| Compound | Case | Theory | Remark | Result |
|---|---|---|---|---|
| solid Ti(C6H7N2)2(NMe2)2 (C6H7N2 has SMILES CN=c1cccc[n-]1) | molecular crystal, space group Fdd2, 2 formula units per primitive cell | r2SCAN+rVV10//rev-vdW-DF2 | the same calculation in rev-vdW-DF2 missed its lab check on differences between like compounds | static sublimation energy (no vibrations) 131.1 kJ/mol; sublimation enthalpy at 298 K (estimated as the static energy minus 2RT) 126.2 kJ/mol |
| solid Cu(acac)2 | molecular crystal, space group P21/c, 2 formula units per primitive cell | PBE0-D4//rev-vdW-DF2 | the same calculation in rev-vdW-DF2 missed its lab check on differences between like compounds | static sublimation energy (no vibrations) 126.2 kJ/mol; sublimation enthalpy at 298 K 121.8 kJ/mol; D4 dispersion part of the static sublimation energy 119.3 kJ/mol |
| solid In(C6H14PSe2)3 (C6H14PSe2 has SMILES CC(C)P(=[Se])([Se-])C(C)C) | molecular crystal, space group P21/c, 4 formula units per primitive cell, hypothetical packing copied from the Ga analogue | r2SCAN+rVV10//rev-vdW-DF2 | the same calculation in rev-vdW-DF2 missed its lab check on differences between like compounds | static sublimation energy (no vibrations) 180.2 kJ/mol; sublimation enthalpy at 298 K (estimated as the static energy minus 2RT) 175.2 kJ/mol |
| solid Mo(C11H19N2)2(NtBu)2 (C11H19N2 has SMILES CC(C)(C)c1cc(C(C)(C)C)[n-]n1) | molecular crystal, space group P21/c, 4 formula units per primitive cell | r2SCAN+rVV10//rev-vdW-DF2 | the same calculation in rev-vdW-DF2 missed its lab check on differences between like compounds | static sublimation energy (no vibrations) 154.0 kJ/mol; sublimation enthalpy at 298 K (estimated as the static energy minus 2RT) 149.1 kJ/mol |
| solid Ni(C4H7N2O2)2 (C4H7N2O2 has SMILES CC(=N[O-])C(C)=NO) | molecular crystal, space group C2/c | rev-vdW-DF2 | this method missed its lab check on differences between like compounds; the crystal has an imaginary mode; this functional's sublimation energies depend on the pseudopotentials | static sublimation energy (no vibrations) 151.8 kJ/mol; sublimation enthalpy at 298 K 145.8 kJ/mol; energy to separate the crystal into unrelaxed molecules 153.6 kJ/mol; energy change of a free molecule on relaxing from its shape in the crystal -1.7 kJ/mol |
| crystalline BiCl3 | molecular crystal, space group Pnma | r2SCAN+rVV10//rev-vdW-DF2 | the same calculation in rev-vdW-DF2 missed its lab check on differences between like compounds; the crystal's bond lengths may be wrong, to judge by measurements; the molecule's bonding changes as it leaves the crystal | static sublimation energy (no vibrations) 130.5 kJ/mol; sublimation enthalpy at 298 K 125.7 kJ/mol |
| solid Ca(hmds)2(tmeda) | molecular solid, space group: C2/c, formula units per primitive cell: 2, packing: hypothetical, from the Sr analog | PBE0-D4//rev-vdW-DF2 | the same calculation in rev-vdW-DF2 missed its lab check on differences between like compounds | static sublimation energy (no vibrations) 138.6 kJ/mol; sublimation enthalpy at 298 K (estimated as the static energy minus 2RT) 133.7 kJ/mol; D4 dispersion part of the static sublimation energy 144.1 kJ/mol |
| solid W(C12H10N3)2(NtBu)2 (C12H10N3 has SMILES c1ccc(N=N[N-]c2ccccc2)cc1) | P-1 molecular crystal with 2 formula units in the primitive unit cell | rev-vdW-DF2 | this method missed its lab check on differences between like compounds; this functional's sublimation energies depend on the pseudopotentials | static sublimation energy (no vibrations) 178.4 kJ/mol; sublimation enthalpy at 298 K (estimated as the static energy minus 2RT) 173.4 kJ/mol; energy to separate the crystal into unrelaxed molecules 192.0 kJ/mol; energy change of a free molecule on relaxing from its shape in the crystal -13.6 kJ/mol |
| solid Al(C8H20N3)H2 (C8H20N3 has SMILES CN(C)CC[N-]CCN(C)C) | molecular crystal, space group Pbcn, 4 formula units per primitive cell | r2SCAN-D4//rev-vdW-DF2 | the same calculation in rev-vdW-DF2 missed its lab check on differences between like compounds | static sublimation energy (no vibrations) 82.7 kJ/mol; sublimation enthalpy at 298 K (estimated as the static energy minus 2RT) 77.7 kJ/mol; D4 dispersion part of the static sublimation energy 49.2 kJ/mol |
| solid Al(iPr-guan)2(NMe2) | molecular crystal, space group C2/c, 2 formula units per primitive cell | r2SCAN+rVV10//rev-vdW-DF2 | the same calculation in rev-vdW-DF2 missed its lab check on differences between like compounds | static sublimation energy (no vibrations) 142.8 kJ/mol; sublimation enthalpy at 298 K (estimated as the static energy minus 2RT) 137.8 kJ/mol |
| solid Hf(C9H27Si4)(NMe2)3 (C9H27Si4 has SMILES C[Si](C)(C)[Si-]([Si](C)(C)C)[Si](C)(C)C) | R3c molecular crystal with 2 formula units in the primitive unit cell | PBE0-D4//rev-vdW-DF2 | the same calculation in rev-vdW-DF2 missed its lab check on differences between like compounds | static sublimation energy (no vibrations) 113.7 kJ/mol; sublimation enthalpy at 298 K 110.6 kJ/mol; D4 dispersion part of the static sublimation energy 132.0 kJ/mol |
| solid Al(CH2tBu)2(acac) (CH2tBu has SMILES CC(C)(C)[CH2-]) | molecular solid, space group: P-1, formula units per primitive cell: 2, packing: hypothetical, from the In analog | rev-vdW-DF2 | this method missed its lab check on differences between like compounds; this functional's sublimation energies depend on the pseudopotentials | static sublimation energy (no vibrations) 111.4 kJ/mol; sublimation enthalpy at 298 K (estimated as the static energy minus 2RT) 106.5 kJ/mol; energy to separate the crystal into unrelaxed molecules 114.3 kJ/mol; energy change of a free molecule on relaxing from its shape in the crystal -2.9 kJ/mol |
| vaporization of solid WOCl4 according to 2 WOCl4(s) → W2Cl8O2(g) | chain structure, space group I4, 1 formula unit per primitive cell | r2SCAN+rVV10//rev-vdW-DF2 | the same calculation in rev-vdW-DF2 missed its lab check on differences between like compounds | static sublimation energy (no vibrations) 183.3 kJ/mol; sublimation enthalpy at 298 K 178.3 kJ/mol |
| solid Hf(C8H14NO2)2(OiPr)2 (C8H14NO2 has SMILES CCN(CC)C(=O)C=C(C)[O-]) | molecular crystal, space group P21/c, 4 formula units per primitive cell, hypothetical packing copied from the Zr analogue | r2SCAN+rVV10//rev-vdW-DF2 | the same calculation in rev-vdW-DF2 missed its lab check on differences between like compounds | static sublimation energy (no vibrations) 191.1 kJ/mol; sublimation enthalpy at 298 K (estimated as the static energy minus 2RT) 186.2 kJ/mol |
| solid C8H22Cl2Ge3N2 (SMILES [CH3][Ge]([CH3])([CH3])[N]1CC[N]([Ge]([CH3])([CH3])[CH3])[Ge]1([Cl])[Cl]) | molecular crystal, space group Pbcn, 4 formula units per primitive cell, hypothetical packing copied from the Si analogue | rev-vdW-DF2 | this method missed its lab check on differences between like compounds; this functional's sublimation energies depend on the pseudopotentials | static sublimation energy (no vibrations) 106.7 kJ/mol; sublimation enthalpy at 298 K (estimated as the static energy minus 2RT) 101.8 kJ/mol; energy to separate the crystal into unrelaxed molecules 112.6 kJ/mol; energy change of a free molecule on relaxing from its shape in the crystal -5.9 kJ/mol |
| solid C11H23PSi (SMILES C[Si](C)(C)P1C2CCCC1CCC2) | P21/c molecular crystal with 4 formula units in the primitive unit cell | r2SCAN-D4//rev-vdW-DF2 | the same calculation in rev-vdW-DF2 missed its lab check on differences between like compounds | static sublimation energy (no vibrations) 92.1 kJ/mol; sublimation enthalpy at 298 K (estimated as the static energy minus 2RT) 87.1 kJ/mol; D4 dispersion part of the static sublimation energy 63.8 kJ/mol |
| sublimation 1/2 Al2(C6H12NO)2(Me)4(s) → AlC8H18NO(g) (C6H12NO has SMILES CC([O-])=NC(C)(C)C) | molecular crystal, space group C2 | r2SCAN+rVV10//rev-vdW-DF2 | the same calculation in rev-vdW-DF2 missed its lab check on differences between like compounds | static sublimation energy (no vibrations) 107.0 kJ/mol; sublimation enthalpy at 298 K 102.0 kJ/mol |
| solid Ir(C6H10)(C5H5) (C6H10 has SMILES C=CCCC=C) | molecular crystal, space group Pc, 2 formula units per primitive cell, hypothetical packing copied from the Co analogue, an ordered model of a disordered crystal | r2SCAN+rVV10//rev-vdW-DF2 | the same calculation in rev-vdW-DF2 missed its lab check on differences between like compounds | static sublimation energy (no vibrations) 95.1 kJ/mol; sublimation enthalpy at 298 K (estimated as the static energy minus 2RT) 90.1 kJ/mol |
| solid Y(C2H12B2N)3(thf) (C2H12B2N has SMILES [BH3-][N+]([BH3-])(C)C) | molecular crystal, space group Pca21, 8 formula units per primitive cell | r2SCAN+rVV10//rev-vdW-DF2 | the same calculation in rev-vdW-DF2 missed its lab check on differences between like compounds | static sublimation energy (no vibrations) 134.2 kJ/mol; sublimation enthalpy at 298 K (estimated as the static energy minus 2RT) 129.2 kJ/mol |
| solid Rh(C6H10)(C5H5) (C6H10 has SMILES C=C(C)C(=C)C) | molecular solid, space group: P21/c, formula units per primitive cell: 4, packing: hypothetical, from the Co analog | r2SCAN-D4//rev-vdW-DF2 | the same calculation in rev-vdW-DF2 missed its lab check on differences between like compounds | static sublimation energy (no vibrations) 85.1 kJ/mol; sublimation enthalpy at 298 K (estimated as the static energy minus 2RT) 80.2 kJ/mol; D4 dispersion part of the static sublimation energy 54.1 kJ/mol |
| solid Al(C9H15N2)(Me)2 (C9H15N2 has SMILES CC(C)(C)NCc1ccc[n-]1) | P21/c molecular crystal with 4 formula units in the primitive unit cell | r2SCAN+rVV10//rev-vdW-DF2 | the same calculation in rev-vdW-DF2 missed its lab check on differences between like compounds | static sublimation energy (no vibrations) 120.8 kJ/mol; sublimation enthalpy at 298 K (estimated as the static energy minus 2RT) 115.8 kJ/mol |
| solid Ga(C3H9OP)Cl3 (C3H9OP has SMILES CP(C)(C)=O) | molecular crystal, space group Cc, 2 formula units per primitive cell | PBE0-D4//rev-vdW-DF2 | the same calculation in rev-vdW-DF2 missed its lab check on differences between like compounds | static sublimation energy (no vibrations) 128.8 kJ/mol; sublimation enthalpy at 298 K 124.8 kJ/mol; D4 dispersion part of the static sublimation energy 84.2 kJ/mol |
| solid Al(iPr-amd)2Cl | molecular solid, space group: C2/c, formula units per primitive cell: 2, packing: hypothetical, from the Ga analog | r2SCAN-D4//rev-vdW-DF2 | the same calculation in rev-vdW-DF2 missed its lab check on differences between like compounds | static sublimation energy (no vibrations) 125.8 kJ/mol; sublimation enthalpy at 298 K (estimated as the static energy minus 2RT) 120.8 kJ/mol; D4 dispersion part of the static sublimation energy 80.6 kJ/mol |
| the sublimation 1/2 In2(C7H13N2)2(Me)4(s) → InC9H19N2(g) (C7H13N2 has SMILES CC(C)[N-]C1=NCCC1) | molecular crystal, space group P21/c, 2 formula units per primitive cell, hypothetical packing copied from the Al analogue | r2SCAN+rVV10//rev-vdW-DF2 | the same calculation in rev-vdW-DF2 missed its lab check on differences between like compounds; the real compound may be bridged, and far less volatile | static sublimation energy (no vibrations) 121.3 kJ/mol; sublimation enthalpy at 298 K (estimated as the static energy minus 2RT) 116.3 kJ/mol |
| solid Ga(Me)3 | C2/c molecular crystal with 8 formula units in the primitive unit cell | rev-vdW-DF2 | this method missed its lab check on differences between like compounds; this functional's sublimation energies depend on the pseudopotentials | static sublimation energy (no vibrations) 53.1 kJ/mol; sublimation enthalpy at 298 K 45.4 kJ/mol; energy to separate the crystal into unrelaxed molecules 55.1 kJ/mol; energy change of a free molecule on relaxing from its shape in the crystal -2.0 kJ/mol |
| solid Si2H6S (SMILES [SiH3]S[SiH3]) | molecular crystal, space group Pbcn, 8 formula units per primitive cell | r2SCAN+rVV10//rev-vdW-DF2 | the same calculation in rev-vdW-DF2 missed its lab check on differences between like compounds | static sublimation energy (no vibrations) 52.0 kJ/mol; sublimation enthalpy at 298 K 46.5 kJ/mol |
| solid Ru(tfac)2(CO)2 | molecular crystal, space group P-1, 2 formula units per primitive cell, an ordered model of a disordered crystal | r2SCAN-D4//rev-vdW-DF2 | the same calculation in rev-vdW-DF2 missed its lab check on differences between like compounds | static sublimation energy (no vibrations) 104.0 kJ/mol; sublimation enthalpy at 298 K 98.8 kJ/mol; D4 dispersion part of the static sublimation energy 63.9 kJ/mol |
| solid Co(iPr-amd)2 | type: molecular crystal, space group: C2/c, Z (primitive): 2, model: ordered (actual crystal disordered) | PBE0-D4//rev-vdW-DF2 | the same calculation in rev-vdW-DF2 missed its lab check on differences between like compounds | static sublimation energy (no vibrations) 99.3 kJ/mol; sublimation enthalpy at 298 K 95.3 kJ/mol; D4 dispersion part of the static sublimation energy 125.4 kJ/mol |
| solid Cu2(C6H8)(hfac)2 (C6H8 has SMILES C=CC#CCC) | molecular crystal, space group Aea2, 4 formula units per primitive cell, an ordered model of a disordered crystal | PBE0-D4//rev-vdW-DF2 | the same calculation in rev-vdW-DF2 missed its lab check on differences between like compounds | static sublimation energy (no vibrations) 129.5 kJ/mol; sublimation enthalpy at 298 K (estimated as the static energy minus 2RT) 124.5 kJ/mol; D4 dispersion part of the static sublimation energy 138.6 kJ/mol |
| solid Ga(C3H9As)Cl3 (C3H9As has SMILES C[As](C)C) | P21/m molecular crystal with 2 formula units in the primitive unit cell | PBE0-D4//rev-vdW-DF2 | the same calculation in rev-vdW-DF2 missed its lab check on differences between like compounds | static sublimation energy (no vibrations) 123.2 kJ/mol; sublimation enthalpy at 298 K 117.8 kJ/mol; D4 dispersion part of the static sublimation energy 91.3 kJ/mol |
| the sublimation Cu3(C5H4F3N2)3(s) → Cu3(C5H4F3N2)3(g) (C5H4F3N2 has SMILES Cc1cc(C(F)(F)F)n[n-]1) | molecular crystal, space group Cc, 2 formula units per primitive cell | PBE0-D4//rev-vdW-DF2 | the same calculation in rev-vdW-DF2 missed its lab check on differences between like compounds | static sublimation energy (no vibrations) 169.9 kJ/mol; sublimation enthalpy at 298 K (estimated as the static energy minus 2RT) 165.0 kJ/mol; D4 dispersion part of the static sublimation energy 182.0 kJ/mol |
| solid Zn(C9H12N2)(acac)2 (C9H12N2 has SMILES c1cc(N2CCCC2)ccn1) | molecular crystal, space group Fdd2, 2 formula units per primitive cell | r2SCAN-D4//rev-vdW-DF2 | the same calculation in rev-vdW-DF2 missed its lab check on differences between like compounds | static sublimation energy (no vibrations) 193.7 kJ/mol; sublimation enthalpy at 298 K (estimated as the static energy minus 2RT) 188.8 kJ/mol; D4 dispersion part of the static sublimation energy 102.7 kJ/mol |